Simulation summary

Task: estimate the MACE-MPA-0 (machine-learned potential) result for U3Os2NiAl3 (P-62m).
Answer: volume 18.1 Å³ per atom